r2SCAN+rVV10 with HSE06 band edges run on Fm-3m titanium carbide (100) on I4/mmm Sr4As2O(001) (remark: this method failed a lab check: a barrier's change between two metals on one substrate) finished: barrier height Φ_Bn = 1.33 eV, barrier height Φ_Bp = 0.422 eV
r2SCAN+rVV10 with HSE06 band edges run on P6/mmm titanium diboride (10-12) on Cmcm CaPtO3(011) (remark: this method failed a lab check: a barrier's change between two metals on one substrate) finished: barrier height Φ_Bn = 1.74 eV, barrier height Φ_Bp = 1.37 eV